Relaxed structures from a DFT study of Ni on Sn's site in Zn2SnO4 (P4122)

They can include metastable forms and reference structures, such as a clean host or a free molecule. Learned potentials proposed many of the starting structures, and made any amorphous part.

A periodic cell (NiO64Sn15Zn32, charge +2), relaxed in HSE06 with forces of up to 0.24 eV/Å left:
112
Lattice="6.133 6.133 -8.6148 6.133 -6.133 -8.6148 -6.133 6.133 -8.6148" pbc="T T T"
Zn 4.748 6.134 -23.713
O 4.54 3.203 -21.621
O 4.56 6.062 -21.614
Zn 6.131 4.759 -21.53
O 7.723 3.2 -21.436
Zn 4.573 7.67 -20.476
O 2.94 4.576 -19.486
Sn 7.583 3.066 -19.388
O 6.213 4.558 -19.433
O 6.188 1.574 -19.259
O 9.076 1.59 -19.285
O 2.926 7.729 -19.294
O 2.96 1.61 -19.116
Zn 4.575 4.603 -18.34
O 7.654 0.114 -17.266
O 1.667 2.872 -17.278
O 7.73 2.958 -17.322
O 1.567 6.194 -17.284
O 1.597 9.053 -17.331
O 10.741 0.114 -17.196
Sn 9.197 1.434 -17.232
Zn 6.202 1.584 -17.202
Ni 3.064 1.652 -17.231
O 4.462 2.871 -17.184
O 4.562 6.195 -17.178
Sn 3.064 7.547 -17.232
Zn 1.556 4.603 -16.121
Zn 1.583 10.464 -15.979
O 3.17 1.611 -15.347
O 5.981 1.546 -15.201
O -0.059 1.574 -15.203
O 9.321 1.59 -15.178
O 3.205 7.73 -15.169
O 6.001 -1.513 -15.074
Sn -1.453 3.067 -15.072
Sn 4.634 3.083 -15.102
O 6.036 4.537 -15.065
Zn -1.381 6.149 -15.076
Zn 4.756 6.141 -15.068
O -0.063 7.72 -15.123
Sn -1.452 9.196 -15.069
O 9.331 -1.581 -14.992
Zn 4.646 0.034 -15.002
O -0.082 4.558 -15.029
O 3.191 4.576 -14.974
O -0.071 10.695 -15.033
O 3.216 -1.6 -14.933
Zn 7.651 1.546 -14.022
Zn 1.542 1.556 -14.035
Zn 1.557 7.671 -13.986
O 4.583 -2.929 -12.991
O 4.553 -0.064 -12.959
O -1.592 3.2 -13.025
O 4.529 3.186 -13.044
O -1.589 6.062 -12.952
O 4.578 6.055 -12.955
Sn 3.079 -1.451 -12.884
Zn 6.132 -1.395 -12.917
Sn 9.194 -1.433 -12.937
O 1.586 -0.071 -12.896
O 7.685 -0.078 -12.892
O 7.68 3.204 -12.855
Sn 3.068 4.698 -12.908
Zn 6.131 4.738 -12.929
Zn 0 4.759 -12.932
O 7.734 -2.947 -12.803
O 1.589 3.202 -12.842
O 1.57 6.062 -12.848
Zn 4.566 1.567 -11.833
Zn -1.545 7.689 -11.813
O -3.219 4.532 -10.914
O 2.932 4.553 -10.854
O 2.926 -1.579 -10.847
O 6.227 -1.596 -10.782
Zn 1.379 0.016 -10.771
Zn 7.507 0.007 -10.779
Sn 1.452 3.062 -10.779
Sn 7.559 3.063 -10.787
O 0.069 4.561 -10.813
O 6.262 4.619 -10.772
Sn 7.629 -3.048 -10.745
O 0.061 1.587 -10.724
O 2.926 1.586 -10.678
O 6.198 1.579 -10.72
Zn 1.381 6.134 -10.749
O 6.283 -4.587 -10.646
Zn -1.586 4.33 -9.868
Zn 4.575 -1.515 -9.685
Zn 4.597 4.587 -9.683
O 1.573 0.093 -8.671
O 1.578 2.944 -8.716
Zn 6.061 -4.549 -8.645
O 4.556 0.093 -8.561
Zn 0.003 1.384 -8.619
Zn 6.127 1.384 -8.613
Sn 3.064 1.463 -8.619
O -3.773 6.059 -8.602
O -2.364 6.059 -8.631
O 4.533 -3.175 -8.524
O -1.601 2.92 -8.515
O 4.551 2.943 -8.515
Zn 1.554 -1.515 -7.547
Zn 1.533 4.588 -7.548
O 3.204 1.587 -6.557
O -0.068 1.579 -6.513
O 3.203 -1.579 -6.386
Sn -1.428 3.064 -6.444
Zn 1.565 1.566 -5.401
Sn 3.052 -1.452 -4.349
O 1.577 -0.065 -4.273
Zn -1.521 1.546 -3.21
Zn 1.484 0.033 -2.23

A periodic cell (NiO64Sn15Zn32, charge +1, net moment 3 μB), relaxed in HSE06 with forces of up to 0.11 eV/Å left:
112
Lattice="6.133 6.133 -8.6148 6.133 -6.133 -8.6148 -6.133 6.133 -8.6148" pbc="T T T"
Zn 4.74 6.124 -23.702
O 4.54 3.184 -21.612
O 4.559 6.052 -21.598
O 7.727 3.195 -21.451
Sn 3.066 4.682 -21.531
Zn 6.133 4.752 -21.53
Zn 4.577 7.668 -20.464
O 2.944 4.552 -19.468
Sn 7.581 3.058 -19.393
O 6.215 4.548 -19.438
O 6.196 1.552 -19.299
O 9.068 1.582 -19.292
O 2.927 7.735 -19.289
O 2.927 1.541 -19.113
Zn 4.584 4.555 -18.303
O 4.49 0.064 -17.287
O 7.684 0.089 -17.278
O 1.568 2.907 -17.287
O 7.72 2.933 -17.328
O 1.567 6.208 -17.284
O 1.593 9.076 -17.318
O 1.703 0.122 -17.177
O 10.729 0.098 -17.188
Sn 9.201 1.435 -17.232
Ni 3.067 1.535 -17.225
Zn 6.149 1.489 -17.217
O 4.514 2.866 -17.182
O 4.561 6.196 -17.181
Sn 3.067 7.56 -17.232
Zn 1.536 4.564 -16.163
Zn 1.563 10.626 -16.083
O 3.21 1.531 -15.344
O -0.063 1.558 -15.162
O 6.035 1.568 -15.152
O 9.332 1.583 -15.172
O 3.206 7.732 -15.174
Sn -1.45 3.063 -15.069
Sn 4.652 3.067 -15.133
O 6.042 4.542 -15.056
Zn -1.393 6.133 -15.072
Zn 4.754 6.133 -15.08
O -0.074 7.702 -15.121
Sn -1.447 9.187 -15.063
O 3.234 -1.557 -15
O 9.333 -1.593 -14.978
O 6.036 -1.54 -15.047
Zn 4.723 0.039 -15.009
O 3.186 4.545 -14.997
O -0.088 4.556 -15.017
O -0.072 10.687 -15.021
Zn 1.577 1.542 -14.055
Zn 7.671 1.545 -14.005
Zn 1.556 7.669 -14
O 4.53 3.174 -13.061
O 4.557 -2.931 -13.021
O 4.561 -0.071 -12.966
O -1.597 3.195 -13.012
O 4.568 6.046 -12.977
Sn 3.072 -1.448 -12.917
Zn 6.138 -1.408 -12.903
O 1.589 -0.074 -12.904
O 7.699 -0.084 -12.875
O 1.596 3.18 -12.853
Sn 3.067 4.681 -12.934
Zn 6.129 4.725 -12.946
Zn -0.001 4.754 -12.933
O -1.59 6.062 -12.944
O 1.576 6.052 -12.867
O 7.738 -2.957 -12.786
O 7.705 3.205 -12.83
Zn 4.577 1.563 -11.843
Zn -1.58 7.677 -11.791
O 2.933 -1.589 -10.865
O 2.937 4.537 -10.872
O -3.227 4.576 -10.85
O 6.216 -1.581 -10.806
Zn 1.391 -0.006 -10.774
Zn 7.509 0.005 -10.772
Sn 1.452 3.049 -10.789
Sn 7.565 3.072 -10.764
O 0.08 4.546 -10.836
O 6.236 4.601 -10.798
Zn 1.397 6.119 -10.762
O 6.23 -4.563 -10.702
Sn 7.609 -3.057 -10.709
O 0.076 1.564 -10.73
O 2.934 1.575 -10.679
O 6.202 1.586 -10.716
Zn -1.551 4.475 -9.769
Zn 4.581 -1.536 -9.692
Zn 4.588 4.588 -9.687
O 1.578 0.077 -8.671
O 1.584 2.935 -8.722
Zn 6.12 -4.616 -8.632
O 4.556 0.08 -8.562
Zn 0.004 1.373 -8.627
Zn 6.127 1.382 -8.608
Sn 3.067 1.451 -8.616
O 4.537 -3.192 -8.52
O -1.585 2.927 -8.531
O 4.55 2.938 -8.514
Zn 1.553 -1.541 -7.545
Zn 1.549 4.582 -7.548
O 3.201 1.58 -6.555
O -0.067 1.578 -6.518
Sn -1.429 3.065 -6.47
O 3.196 -1.588 -6.368
Zn 1.558 1.565 -5.39
Sn 3.061 -1.446 -4.317
O 1.571 -0.071 -4.27
Zn -1.536 1.542 -3.231
Zn 1.416 0.048 -2.227

A periodic cell (NiO64Sn15Zn32, charge -2, net moment 2 μB), relaxed in HSE06 with forces of up to 0.16 eV/Å left:
112
Lattice="6.133 6.133 -8.6148 6.133 -6.133 -8.6148 -6.133 6.133 -8.6148" pbc="T T T"
Zn 4.752 6.135 -23.702
O 4.548 3.202 -21.631
O 4.556 6.061 -21.592
Zn 6.132 4.753 -21.542
O 7.722 3.201 -21.446
Zn 4.577 7.688 -20.467
O 2.94 4.57 -19.48
O 6.219 1.575 -19.373
Sn 7.575 3.069 -19.384
O 6.214 4.568 -19.444
O 2.909 1.572 -19.327
O 9.067 1.59 -19.294
O 2.931 7.711 -19.295
Zn 4.579 4.534 -18.283
O 1.567 0.052 -17.288
O 7.703 0.087 -17.292
Zn 6.016 1.383 -17.275
O 1.531 2.95 -17.311
O 7.732 2.947 -17.334
O 1.57 6.21 -17.276
O 1.581 9.055 -17.326
O 4.566 0.051 -17.177
O 10.695 0.087 -17.172
Zn 0.117 1.384 -17.189
Ni 3.067 1.449 -17.233
Sn 9.199 1.45 -17.232
O 4.601 2.95 -17.153
O 4.561 6.211 -17.189
Zn 0.005 7.519 -17.233
Sn 3.065 7.573 -17.233
Zn 1.553 4.535 -16.181
Zn 7.657 4.567 -16.148
Zn 4.655 0.022 -15.17
O 9.331 1.59 -15.17
O 3.201 7.712 -15.171
O -0.086 1.575 -15.092
O 3.223 1.571 -15.138
O 6.061 1.567 -15.125
Sn 4.65 3.031 -15.132
Sn -1.443 3.068 -15.081
Zn -1.389 6.134 -15.072
Zn 4.746 6.117 -15.082
O -0.078 7.709 -15.125
Sn -1.444 9.207 -15.072
O 9.326 -1.584 -14.988
O -0.082 4.568 -15.021
O 3.192 4.569 -14.984
O 6.041 4.551 -15.021
O -0.076 10.69 -15.024
Zn 1.609 1.549 -14.056
Zn 7.658 1.551 -14.02
Zn 1.556 7.688 -13.999
O 4.543 -2.943 -13.015
O 4.562 -0.083 -12.964
O -1.591 3.202 -13.019
O 4.549 3.213 -13.023
O -1.577 6.059 -12.975
O 4.552 6.065 -12.974
Sn 3.073 -1.441 -12.927
Zn 6.135 -1.385 -12.927
Sn 9.196 -1.447 -12.921
O 1.576 -0.074 -12.875
O 7.713 -0.068 -12.877
Sn 3.068 4.686 -12.928
Zn 6.129 4.746 -12.924
Zn -0.001 4.753 -12.922
O 1.576 6.061 -12.873
O 7.716 -2.92 -12.827
O 1.584 3.201 -12.834
O 7.721 3.191 -12.834
Zn 4.581 1.561 -11.879
Zn -1.61 7.682 -11.794
O 2.937 -1.582 -10.864
O -3.186 4.514 -10.875
O 2.939 4.549 -10.861
O 6.224 -1.582 -10.83
Zn 1.388 0.001 -10.778
Zn 7.52 -0.016 -10.767
Sn 1.443 3.075 -10.779
Sn 7.573 3.065 -10.773
O 0.075 4.557 -10.827
O 6.215 4.557 -10.83
Zn 1.38 6.135 -10.763
O 6.204 -4.565 -10.726
Sn 7.614 -3.102 -10.719
O 0.077 1.576 -10.725
O 2.929 1.589 -10.675
O 6.203 1.569 -10.728
Zn -4.657 6.155 -10.681
Zn 4.608 -1.566 -9.703
Zn -1.564 4.636 -9.662
Zn 4.606 4.609 -9.695
O 1.572 0.077 -8.665
O 1.586 2.939 -8.712
O 4.56 0.077 -8.57
Zn -0.006 1.386 -8.617
Sn 3.067 1.446 -8.617
O 4.534 -3.186 -8.516
O -1.582 2.921 -8.523
O 4.547 2.939 -8.523
Zn -4.571 4.637 -7.573
Zn 1.527 4.609 -7.54
O 3.203 1.588 -6.559
O -0.071 1.57 -6.508
Sn -1.441 3.067 -6.461
O 3.194 -1.583 -6.371
O -2.948 4.514 -6.361
O -0.083 4.557 -6.406
Zn 1.55 1.56 -5.356
Sn 3.059 -1.441 -4.309
O 1.569 -0.083 -4.27
Zn -1.527 1.55 -3.215

A periodic cell (NiO64Sn15Zn32, charge +2, net moment 2 μB), relaxed in HSE06 with forces of up to 0.14 eV/Å left:
112
Lattice="6.133 6.133 -8.6148 6.133 -6.133 -8.6148 -6.133 6.133 -8.6148" pbc="T T T"
Zn 4.737 6.129 -23.707
O 4.547 3.188 -21.623
O 4.563 6.054 -21.6
O 7.728 3.2 -21.452
Zn 6.135 4.743 -21.542
Zn 4.563 7.677 -20.469
O 2.949 4.553 -19.478
Sn 7.591 3.06 -19.391
O 6.216 4.552 -19.435
O 6.218 1.569 -19.327
O 9.074 1.58 -19.285
O 2.918 7.741 -19.28
O 2.963 1.545 -19.119
Zn 4.586 4.522 -18.361
O 7.675 0.067 -17.282
Zn 6.085 1.389 -17.259
O 1.686 2.834 -17.279
O 7.701 2.925 -17.329
O 1.617 6.203 -17.262
O 1.579 9.091 -17.317
O 10.717 0.099 -17.193
O 1.826 0.174 -17.198
O 4.412 0.202 -17.204
Sn 9.174 1.431 -17.224
Ni 3.092 1.543 -17.223
O 4.427 2.856 -17.189
O 4.595 6.218 -17.221
Sn 3.059 7.627 -17.231
Zn 7.675 4.563 -16.155
Zn 1.567 4.548 -16.131
Zn 1.572 10.641 -16.056
O 3.169 1.578 -15.337
O -0.071 1.568 -15.189
O 6.033 1.569 -15.166
O 9.327 1.58 -15.17
O 3.224 7.712 -15.179
Zn 4.686 0.009 -15.122
Sn 4.657 3.048 -15.116
Sn -1.461 3.066 -15.071
O 6.023 4.545 -15.07
Zn -1.38 6.129 -15.07
O -0.065 7.703 -15.142
Sn -1.447 9.186 -15.072
O 3.212 -1.599 -14.973
O 6.04 -1.554 -15.04
O -0.076 4.547 -15.039
O 3.214 4.565 -14.994
Zn 4.746 6.135 -15.028
O -0.076 10.694 -15.042
Zn 1.555 1.544 -14.062
Zn 7.653 1.542 -14.017
Zn 1.555 7.673 -13.993
O 4.572 -2.933 -12.994
O 4.555 -0.067 -12.99
O -1.591 3.197 -13.013
O 4.526 3.174 -13.048
O 4.57 6.045 -12.953
O -1.584 6.062 -12.959
Sn 3.075 -1.443 -12.911
Zn 6.132 -1.384 -12.911
Sn 9.202 -1.448 -12.932
O 1.577 -0.068 -12.901
O 7.702 -0.084 -12.873
O 1.577 3.186 -12.85
Sn 3.066 4.677 -12.923
Zn 6.131 4.725 -12.938
Zn -0.007 4.751 -12.926
O 1.575 6.045 -12.875
O 7.748 -2.964 -12.797
O 7.7 3.207 -12.837
Zn 4.57 1.547 -11.847
Zn -1.552 7.675 -11.8
O 2.932 -1.575 -10.858
O 2.922 4.526 -10.861
O -3.232 4.581 -10.853
O 6.25 -1.594 -10.776
Zn 1.379 0.001 -10.79
Zn 7.526 0.007 -10.781
Sn 1.427 3.061 -10.79
Sn 7.557 3.082 -10.781
O 0.058 4.559 -10.807
O 6.226 4.603 -10.794
Zn 1.388 6.125 -10.775
O 6.251 -4.566 -10.678
Sn 7.638 -3.074 -10.733
O 0.053 1.561 -10.702
O 2.91 1.58 -10.677
O 6.205 1.576 -10.704
Zn 4.587 -1.557 -9.705
Zn 4.58 4.593 -9.693
Zn -1.584 4.652 -9.703
O 1.541 0.086 -8.659
O 1.539 2.894 -8.702
Zn 6.085 -4.609 -8.642
O 4.562 0.07 -8.576
Sn 3.072 1.437 -8.624
Zn 6.128 1.391 -8.617
Zn 0.021 1.456 -8.613
O 4.541 -3.2 -8.525
O -1.57 2.94 -8.522
O 4.542 2.923 -8.528
Zn 1.541 4.586 -7.529
O 3.205 1.573 -6.567
O -0.074 1.564 -6.529
O 3.194 -1.583 -6.374
Sn -1.43 3.068 -6.434
O 3.199 4.533 -6.377
Zn 1.568 1.556 -5.396
Sn 3.063 -1.448 -4.319
O 1.571 -0.071 -4.271
Zn -1.535 1.545 -3.207
Zn 1.434 0.036 -2.216

A periodic cell (NiO64Sn15Zn32, charge +1, net moment 3 μB), relaxed in DD-RSH-CAM with forces of up to 0.13 eV/Å left:
112
Lattice="6.133 6.133 -8.6148 6.133 -6.133 -8.6148 -6.133 6.133 -8.6148" pbc="T T T"
Zn 4.736 6.124 -23.704
O 4.529 3.181 -21.619
O 4.551 6.033 -21.595
Sn 3.065 4.672 -21.529
Zn 6.131 4.74 -21.53
O 7.733 3.192 -21.441
Zn 4.585 7.659 -20.466
O 2.941 4.541 -19.476
Sn 7.592 3.058 -19.394
O 6.234 4.545 -19.441
O 6.219 1.567 -19.299
O 9.068 1.587 -19.281
O 2.928 7.746 -19.279
O 2.915 1.547 -19.111
Zn 4.593 4.563 -18.306
O 7.694 0.112 -17.275
O 1.564 2.905 -17.3
O 7.731 2.941 -17.338
O 1.571 6.22 -17.281
O 1.602 9.059 -17.325
O 10.714 0.119 -17.191
Sn 9.2 1.45 -17.232
Zn 6.167 1.513 -17.203
Ni 3.069 1.563 -17.227
O 4.535 2.882 -17.166
O 4.559 6.214 -17.184
Sn 3.066 7.561 -17.233
O 1.7 0.092 -17.111
Zn 1.531 4.565 -16.162
Zn 1.562 10.574 -16.045
O 3.223 1.542 -15.348
O -0.086 1.571 -15.163
O 9.332 1.587 -15.183
O 3.206 7.744 -15.186
O 6.027 1.573 -15.141
Sn -1.461 3.062 -15.068
Sn 4.651 3.072 -15.137
O 6.03 4.542 -15.057
Zn -1.404 6.134 -15.075
Zn 4.745 6.138 -15.083
O -0.091 7.711 -15.119
Sn -1.46 9.189 -15.061
O 3.239 -1.566 -14.973
O 9.33 -1.6 -14.966
O 6.02 -1.536 -15.047
Zn 4.734 0.053 -14.952
O -0.105 4.55 -15.018
O 3.192 4.537 -14.989
O -0.092 10.672 -15.013
Zn 1.558 1.536 -14.052
Zn 7.679 1.54 -13.994
Zn 1.549 7.66 -13.998
O 4.528 3.176 -13.075
O 4.553 -2.929 -13.032
O -1.602 3.193 -13.022
Zn 6.129 4.709 -12.954
O 4.562 6.028 -12.983
Sn 3.071 -1.462 -12.91
Zn 6.139 -1.425 -12.895
O 1.594 -0.091 -12.902
O 4.555 -0.091 -12.938
O 7.705 -0.103 -12.869
Zn 0.002 4.742 -12.933
Sn 3.069 4.671 -12.937
O -1.595 6.045 -12.947
O 1.585 6.033 -12.87
O 7.741 -2.955 -12.772
O 1.608 3.179 -12.846
O 7.711 3.207 -12.817
Zn 4.589 7.671 -11.856
Zn 4.584 1.565 -11.835
Zn -1.561 7.67 -11.793
O 2.93 -1.594 -10.873
O 2.939 4.532 -10.885
O -3.235 4.567 -10.877
O 6.232 -1.585 -10.8
Zn 1.403 -0.003 -10.772
Zn 7.519 0.009 -10.768
Sn 1.464 3.052 -10.79
Sn 7.573 3.081 -10.762
O 0.097 4.535 -10.842
O 6.249 4.601 -10.8
Zn 1.4 6.121 -10.761
O 6.24 -4.559 -10.712
Sn 7.613 -3.057 -10.707
O 0.093 1.575 -10.731
O 2.935 1.587 -10.668
O 6.22 1.596 -10.715
Zn -1.554 4.431 -9.806
Zn 4.581 -1.528 -9.691
Zn 4.593 4.598 -9.685
O 1.584 0.097 -8.67
O 1.592 2.939 -8.732
O -1.659 6.192 -8.741
Zn 6.098 -4.597 -8.647
O 4.549 0.099 -8.564
Zn 0.006 1.388 -8.627
Zn 6.127 1.392 -8.607
Sn 3.066 1.462 -8.617
O 4.527 -3.185 -8.51
O -1.597 2.918 -8.523
O 4.541 2.941 -8.503
Zn 1.553 -1.531 -7.545
Zn 1.543 4.594 -7.549
O 3.199 1.59 -6.566
O -0.086 1.592 -6.519
Sn -1.438 3.078 -6.47
O 3.2 -1.593 -6.361
Zn 1.551 1.567 -5.397
Sn 3.063 -1.46 -4.324
O 1.578 -0.09 -4.296
Zn 1.402 0.058 -2.281

A periodic cell (NiO64Sn15Zn32, charge -2, net moment 2 μB), relaxed in DD-RSH-CAM with forces of up to 0.10 eV/Å left:
112
Lattice="6.133 6.133 -8.6148 6.133 -6.133 -8.6148 -6.133 6.133 -8.6148" pbc="T T T"
Zn 4.741 6.136 -23.702
O 4.538 3.207 -21.65
O 4.548 6.04 -21.59
Zn 6.133 4.74 -21.541
O 7.729 3.2 -21.432
Zn 4.583 7.68 -20.467
O 2.942 4.559 -19.49
O 6.232 1.581 -19.373
Sn 7.585 3.069 -19.383
O 6.232 4.561 -19.442
O 2.908 1.578 -19.326
O 9.067 1.596 -19.285
O 2.932 7.72 -19.283
Zn 4.586 4.54 -18.279
O 1.56 0.063 -17.29
O 7.712 0.108 -17.292
Zn 6.022 1.399 -17.273
O 7.743 2.948 -17.347
O 1.53 2.955 -17.331
O 1.577 6.229 -17.277
O 1.59 9.049 -17.342
O 4.571 0.064 -17.176
O 10.685 0.108 -17.173
Zn 0.11 1.399 -17.19
Ni 3.065 1.456 -17.232
Sn 9.199 1.464 -17.233
O 4.555 6.229 -17.187
Sn 3.066 7.581 -17.232
O 4.601 2.955 -17.136
Zn 1.545 4.54 -16.187
Zn 7.652 4.572 -16.15
Zn 4.65 0.024 -15.166
O 9.331 1.596 -15.181
O 3.2 7.719 -15.182
O -0.1 1.582 -15.091
O 3.225 1.579 -15.138
O 6.046 1.579 -15.122
Sn 4.642 3.036 -15.127
Sn -1.453 3.069 -15.082
Zn -1.402 6.135 -15.073
Zn 4.733 6.114 -15.081
O -0.095 7.715 -15.125
Sn -1.456 9.204 -15.075
O 9.324 -1.592 -14.976
O 6.026 4.542 -15.019
O -0.1 4.562 -15.022
O 3.189 4.558 -14.975
O -0.093 10.682 -15.024
Zn 1.604 1.547 -14.047
Zn 7.655 1.548 -14.015
Zn 1.549 7.681 -13.997
O 4.533 -2.939 -13.03
O 4.555 -0.106 -12.961
O -1.597 3.199 -13.033
O 4.544 3.215 -13.038
O -1.583 6.039 -12.975
O 4.545 6.047 -12.971
Sn 3.07 -1.453 -12.925
Sn 9.193 -1.458 -12.918
Zn 6.137 -1.396 -12.927
O 1.582 -0.093 -12.875
O 7.721 -0.086 -12.879
Zn -0.001 4.74 -12.923
Sn 3.071 4.676 -12.932
Zn 6.129 4.735 -12.923
O 1.584 6.04 -12.875
O 7.721 -2.918 -12.812
O 1.594 3.207 -12.815
O 7.732 3.193 -12.82
Zn 4.594 1.555 -11.887
Zn -1.604 7.681 -11.803
O 2.938 -1.591 -10.875
O -3.186 4.512 -10.886
O 2.941 4.541 -10.875
O 6.239 -1.59 -10.831
Zn 1.401 0.002 -10.777
Zn 7.532 -0.019 -10.769
Sn 1.455 3.071 -10.774
Sn 7.584 3.067 -10.774
O 0.092 4.549 -10.826
O 6.229 4.55 -10.829
Zn 1.391 6.135 -10.764
O 6.219 -4.554 -10.728
Sn 7.623 -3.096 -10.724
O 0.094 1.582 -10.724
O 2.937 1.596 -10.669
O 6.225 1.576 -10.73
Zn -4.652 6.157 -10.685
Zn 4.612 -1.561 -9.7
Zn -1.557 4.635 -9.66
Zn 4.61 4.614 -9.69
O 1.581 0.097 -8.662
O 1.593 2.937 -8.724
O 4.551 0.097 -8.573
Zn -0.005 1.398 -8.616
Zn 6.136 1.398 -8.619
Sn 3.066 1.458 -8.618
O 4.523 -3.185 -8.503
O -1.591 2.916 -8.508
O 4.539 2.937 -8.51
Zn -4.577 4.635 -7.576
Zn 1.521 4.615 -7.545
O 3.195 1.596 -6.567
O -0.093 1.575 -6.505
Sn -1.452 3.066 -6.461
O 3.194 -1.591 -6.36
O -0.098 4.551 -6.406
O -2.947 4.512 -6.35
Zn 1.539 1.556 -5.349
Sn 3.062 -1.453 -4.311
O 1.578 -0.105 -4.274
Zn -1.523 1.548 -3.221

A periodic cell (NiO64Sn15Zn32, charge +2, net moment 2 μB), relaxed in DD-RSH-CAM with forces of up to 0.13 eV/Å left:
112
Lattice="6.133 6.133 -8.6148 6.133 -6.133 -8.6148 -6.133 6.133 -8.6148" pbc="T T T"
Zn 4.739 6.13 -23.705
O 4.537 3.19 -21.623
O 4.552 6.027 -21.595
Zn 6.123 4.713 -21.548
O 7.736 3.205 -21.428
Zn 4.555 7.662 -20.483
O 2.941 4.54 -19.482
Sn 7.586 3.075 -19.381
O 6.241 4.58 -19.421
O 6.227 1.59 -19.326
O 9.071 1.611 -19.276
O 2.922 7.744 -19.278
O 2.927 1.53 -19.095
Zn 4.577 4.585 -18.318
O 7.705 0.082 -17.291
O 1.531 2.944 -17.3
O 7.71 2.909 -17.328
O 1.566 6.223 -17.284
O 1.594 9.069 -17.324
O 10.731 0.127 -17.188
Zn 6.132 1.448 -17.248
Sn 9.2 1.435 -17.23
Ni 3.059 1.606 -17.188
O 4.473 2.866 -17.164
O 4.58 6.24 -17.2
Zn 0.007 7.526 -17.216
Sn 3.049 7.564 -17.232
O 1.785 0.175 -17.074
Zn 1.524 4.574 -16.156
Zn 7.687 4.389 -16.025
Zn 1.576 10.579 -16.043
O 3.196 1.561 -15.307
O -0.088 1.572 -15.16
O 6.01 1.569 -15.159
O 9.321 1.594 -15.183
O 3.208 7.733 -15.188
Sn -1.456 3.058 -15.067
Sn 4.636 3.054 -15.111
O 6.014 4.522 -15.053
Zn -1.404 6.14 -15.071
Zn 4.751 6.135 -15.097
O -0.092 7.717 -15.126
Sn -1.451 9.198 -15.054
O 3.226 -1.595 -14.957
O 9.333 -1.605 -14.969
Zn 4.687 0.035 -14.997
O 3.198 4.54 -14.985
O -0.114 4.56 -15.015
O -0.086 10.681 -15.026
Zn 1.55 1.556 -14.06
Zn 7.66 1.526 -14.001
Zn 1.548 7.668 -13.99
O 4.528 3.175 -13.056
O 4.561 -2.936 -13.027
O 4.547 -0.092 -12.955
O -1.601 3.194 -13.017
O 4.571 6.036 -12.987
Sn 3.077 -1.466 -12.907
Sn 9.191 -1.462 -12.917
Zn 6.135 -1.423 -12.899
O 1.587 -0.098 -12.944
O 7.7 -0.103 -12.872
Sn 3.075 4.684 -12.935
Zn 6.125 4.711 -12.94
Zn 0.003 4.754 -12.942
O -1.598 6.049 -12.949
O 1.588 6.04 -12.866
O 7.741 -2.961 -12.771
O 1.616 3.183 -12.845
O 7.706 3.207 -12.818
Zn 4.589 1.549 -11.847
Zn -1.563 7.671 -11.79
Zn 4.596 7.668 -11.843
O 2.898 -1.547 -10.85
Zn 1.357 0.042 -10.946
O 2.949 4.516 -10.882
O -3.232 4.575 -10.868
O 6.225 -1.581 -10.812
Zn 7.506 0.01 -10.777
Sn 1.472 3.066 -10.81
Sn 7.572 3.079 -10.763
O 0.109 4.535 -10.849
O 6.27 4.615 -10.796
Zn 1.397 6.139 -10.774
O 6.251 -4.555 -10.708
Sn 7.614 -3.047 -10.702
O 2.896 1.535 -10.651
O 0.092 1.58 -10.729
O 6.209 1.603 -10.708
Zn -1.552 4.472 -9.813
Zn 4.591 -1.534 -9.694
Zn 4.611 4.633 -9.701
Zn -0.1 1.545 -8.694
O 1.574 2.883 -8.736
Zn 6.097 -4.57 -8.644
O 4.53 0.113 -8.574
Sn 3.133 1.537 -8.629
O -1.515 6.12 -8.647
O 4.505 -3.176 -8.507
O 1.643 -0.007 -8.545
O -1.615 2.937 -8.53
O 4.559 2.981 -8.508
Zn 1.546 4.599 -7.531
O -0.062 1.583 -6.581
O 3.196 1.599 -6.593
Sn -1.444 3.063 -6.463
O -0.123 4.58 -6.449
O 3.205 -1.605 -6.346
Zn 1.553 1.571 -5.399
Sn 3.067 -1.461 -4.312
O 1.582 -0.092 -4.312
Zn 1.415 0.078 -2.308
